Calculations on Y4PtSe3 (space group Cmcm) with optB86b-vdW yield a density ρ of 7.02 g/cm³, an E_compound − E_competing phases of 5 meV atom⁻¹ and a N(EF) of 0.64 per eV per atom.

Calculations on WSe11F72 (space group P-3) with optB86b-vdW yield a density ρ of 3.41 g/cm³ and an E_compound − E_competing phases of 1 meV atom⁻¹.

With r²SCAN+rVV10, we obtain for CaAs2O6 (space group P-31m) a density ρ of 4.64 g/cm³, an E_compound − E_competing phases of -84 meV atom⁻¹ and a cohesive energy of 4.83 eV atom⁻¹.

As measured, Bi2MoO6 (Pca21) has a density of 8.26 g/cm³ (γ, observed density). Calculations on Bi2MoO6 (space group Pca2_1) with r²SCAN+rVV10 yield a density ρ of 8.36 g/cm³, an E_compound − E_competing phases of -32 meV atom⁻¹ and a cohesive energy of 4.94 eV atom⁻¹.

With DFT-r2SCAN, we obtain for Hf2NbC2 (space group C2/m) a density ρ of 10.99 g/cm³, an E_compound − E_competing phases of 95 meV atom⁻¹, a cohesive energy of 7.66 eV atom⁻¹ and a N(EF) of 0.43 per eV per atom.

Calculations on HgCdOSe (space group Pca21) with r²SCAN+rVV10 yield a density ρ of 8.06 g/cm³, an E_compound − E_competing phases of 142 meV atom⁻¹, a cohesive energy of 2.55 eV atom⁻¹ and a N(EF) of 0.01 per eV per atom.

With DFT-r2SCAN, we obtain for Ba24Bi15VO64 (space group R3m) a density ρ of 6.51 g/cm³, an E_compound − E_competing phases of 95 meV atom⁻¹ and a cohesive energy of 4.58 eV atom⁻¹.

Calculations on ScAgGe (space group P6_3/mmc) (spin-restricted) with DFT-r2SCAN yield a density ρ of 6.77 g/cm³, a cohesive energy of 4.05 eV atom⁻¹ and a N(EF) of 0.128 per eV per atom.

Calculations on Ni2FeSe4 (space group C2/m) with DFT-r2SCAN yield a density ρ of 6.50 g/cm³, an E_compound − E_competing phases of 49 meV atom⁻¹, a cohesive energy of 3.77 eV atom⁻¹ and a N(EF) of 0.43 per eV per atom.

Calculations on AgCuHgSiSe4 (space group I-4) with DFT-r2SCAN yield a density ρ of 6.18 g/cm³, an E_compound − E_competing phases of 7 meV atom⁻¹ and a cohesive energy of 3.08 eV atom⁻¹.

With DFT-r2SCAN, we obtain for MgAg7Zn4 (space group P-1) a density ρ of 8.86 g/cm³, an E_compound − E_competing phases of 21 meV atom⁻¹, a cohesive energy of 2.36 eV atom⁻¹ and a N(EF) of 0.24 per eV per atom.

With r²SCAN+U, we obtain for CaPbTi2O6 (space group Amm2) a density ρ of 5.71 g/cm³ and an E_compound − E_competing phases of 15 meV atom⁻¹.

Calculations on MgBC (space group P-6m2) (spin-restricted) with DFT-r2SCAN yield a density ρ of 3.01 g/cm³, a cohesive energy of 5.18 eV atom⁻¹ and a N(EF) of 0.158 per eV per atom.

Calculations on Ag2InBO4 (space group I-4) with DFT-r2SCAN yield a density ρ of 6.77 g/cm³, an E_compound − E_competing phases of 165 meV atom⁻¹ and a cohesive energy of 4.53 eV atom⁻¹.

With DFT-r2SCAN, we obtain for Mg2HfS4 (space group Cmmm) (spin-restricted) a density ρ of 4.15 g/cm³ and a cohesive energy of 4.80 eV atom⁻¹.

Calculations on Sr2Pt7AlAs3 (space group I-4m2) with DFT-r2SCAN yield a density ρ of 12.32 g/cm³, an E_compound − E_competing phases of 27 meV atom⁻¹, a cohesive energy of 5.12 eV atom⁻¹ and a N(EF) of 0.33 per eV per atom.

With DFT-r2SCAN, we obtain for Mo3Ir5 (space group Amm2) a density ρ of 17.82 g/cm³, an E_compound − E_competing phases of 3 meV atom⁻¹, a cohesive energy of 6.92 eV atom⁻¹ and a N(EF) of 0.62 per eV per atom.

With DFT-r2SCAN, we obtain for Hf3BSe3 (space group P2_1/m) a density ρ of 9.23 g/cm³, an E_compound − E_competing phases of 3 meV atom⁻¹, a cohesive energy of 6.04 eV atom⁻¹ and a N(EF) of 0.21 per eV per atom.

With DFT-r2SCAN, we obtain for Zr2SiN (space group P6_3/mmc) a density ρ of 6.03 g/cm³, an E_compound − E_competing phases of 228 meV atom⁻¹, a cohesive energy of 6.45 eV atom⁻¹ and a N(EF) of 0.39 per eV per atom.

Calculations on Ni3S8 (space group R-3) with r²SCAN+rVV10 yield a density ρ of 4.10 g/cm³, an E_compound − E_competing phases of 46 meV atom⁻¹, a cohesive energy of 3.91 eV atom⁻¹ and a N(EF) of 0.32 per eV per atom.

Experiment gives NiO (Fm-3m) a density of 6.8 g/cm³ (crystallised) and a cohesive energy of 915 kJ/mol (heats of formation). With DFT-r2SCAN, we obtain for rock-salt nickel oxide a density ρ of 6.88 g/cm³, an E_compound − E_competing phases of -60 meV atom⁻¹ and a cohesive energy of 4.91 eV atom⁻¹.

With DFT-r2SCAN, we obtain for Ba3(PSe4)(PO4) (space group P-1) a density ρ of 4.72 g/cm³, an E_compound − E_competing phases of -1 meV atom⁻¹ and a cohesive energy of 4.87 eV atom⁻¹.

With r²SCAN+rVV10, we obtain for Ba3GeCl2 (space group Immm) a density ρ of 4.33 g/cm³, an E_compound − E_competing phases of 21 meV atom⁻¹, a cohesive energy of 4.05 eV atom⁻¹ and a N(EF) of 0.16 per eV per atom.

Calculations on TlBa2SbO6 (space group Fm-3m) with DFT-r2SCAN yield a density ρ of 7.75 g/cm³, an E_compound − E_competing phases of 5 meV atom⁻¹ and a cohesive energy of 4.68 eV atom⁻¹.

With DFT-r2SCAN, we obtain for Sr16Al24O48Se3S (space group F-43m) a density ρ of 3.18 g/cm³, an E_compound − E_competing phases of 4 meV atom⁻¹ and a cohesive energy of 6.08 eV atom⁻¹.

Calculations on tetragonal BaNi2As2 (space group I4/mmm) with DFT-r2SCAN yield a density ρ of 6.68 g/cm³, an E_compound − E_competing phases of -7 meV atom⁻¹, a cohesive energy of 4.16 eV atom⁻¹ and a N(EF) of 0.70 per eV per atom.

Calculations on CrNbI6 (space group R3) with DFT-r2SCAN yield a density ρ of 4.91 g/cm³, an E_compound − E_competing phases of 25 meV atom⁻¹ and a cohesive energy of 2.80 eV atom⁻¹.

With r²SCAN+rVV10, we obtain for RuGa3 (space group P4_2/mnm) a density ρ of 7.41 g/cm³, an E_compound − E_competing phases of -42 meV atom⁻¹ and a cohesive energy of 4.33 eV atom⁻¹.

Calculations on NaV8O14 (space group Pmc2_1) with DFT-r2SCAN yield a density ρ of 4.62 g/cm³, an E_compound − E_competing phases of 168 meV atom⁻¹, a cohesive energy of 5.87 eV atom⁻¹ and a N(EF) of 0.15 per eV per atom.

With r²SCAN+rVV10, we obtain for RbAlO2 (space group Fd-3m) a density ρ of 3.75 g/cm³, an E_compound − E_competing phases of 27 meV atom⁻¹ and a cohesive energy of 5.38 eV atom⁻¹.

Calculations on Sr2Mn2O5 (space group Pbam) with r²SCAN+U yield a density ρ of 5.35 g/cm³ and an E_compound − E_competing phases of -20 meV atom⁻¹.

Calculations on V2Si4O11 (space group P-1) with r²SCAN+U yield a density ρ of 3.30 g/cm³ and an E_compound − E_competing phases of 89 meV atom⁻¹.